DFT results

- intermetallic ZrCr2Al4(101) slab (I4/mmm), slab thickness = 7.9 Å: DFT (r2SCAN) nearest-neighbor distance averaged over all atoms 2.464 angstrom, film thickness measured between the outermost atomic centers 6.534 angstrom, shortest interatomic distance 2.107 angstrom